Computed values

| crystal | space group | system | theory | remark | result |
|---|---|---|---|---|---|
| monoclinic CdLi2GeS3Se | Cm, No. 8 | - | PBEsol+D3(BJ) | doubtful | hole effective mass mh* harmonically averaged over directions 1.429 m0 |
| Se2S | P1 | -1.2% biaxial strain in the (001) plane | rev-vdW-DF2 | - | hole effective mass mh* harmonically averaged over directions 0.618 m0; energy difference ΔE with respect to the unstrained lattice 0.609 meV per atom; mean in-plane normal stress in the tension-positive convention -0.217 GPa |
| monoclinic C6Cl2N2S4 | P2_1/c, No. 14 | at 2 GPa | r2SCAN+D3(BJ) | - | hole effective mass mh* harmonically averaged over directions 2.123 m0 |
| rhombohedral Ge4Sb2S7 | R-3m, No. 166 | - | r2SCAN+rVV10 | doubtful | hole effective mass mh* harmonically averaged over directions 0.226 m0 |
| ZnGeO3 ilmenite | - | - | r²SCAN | - | hole effective mass mh* harmonically averaged over directions 2.121 m0 |
| Ga2InPAs2 | Imm2 | - | rSCAN | - | hole effective mass mh* harmonically averaged over directions 0.137 m0 |
| monoclinic Ag2Rb5KBr4 | C2/m, No. 12 | -1.5% uniaxial strain along [100] | r²SCAN | doubtful | hole effective mass mh* harmonically averaged over directions 1.542 m0 |
| trigonal Ta2Li2SeTe3 | P3m1, No. 156 | - | GGA-PBEsol | - | hole effective mass mh* harmonically averaged over directions 0.818 m0; Voigt–Reuss–Hill shear modulus 39.89 GPa; E_VRH 98.06 GPa; elastic tensor component C11 131.3 GPa; elastic tensor component C12 30.05 GPa |
| changchengite (BiIrS) | - | - | r2SCAN+D3(BJ)+SOC | - | hole effective mass mh* harmonically averaged over directions 0.385 m0 |
| tetragonal Al2S3 | I4_1md, No. 109 | - | GGA-PBEsol | - | hole effective mass mh* harmonically averaged over directions 0.761 m0; Voigt–Reuss–Hill shear modulus 19.29 GPa; E_VRH 47.91 GPa; elastic tensor component C11 78.63 GPa; elastic tensor component C12 11.16 GPa |
| orthorhombic HfZnO3 | Pnma, No. 62 | - | r²SCAN | - | hole effective mass mh* harmonically averaged over directions 0.970 m0; median photon energy hν for optical transitions 8.844 eV |
| orthorhombic PbRbIBr2 | Cmc2_1, No. 36 | - | GGA-PBEsol | doubtful | hole effective mass mh* harmonically averaged over directions 0.694 m0 |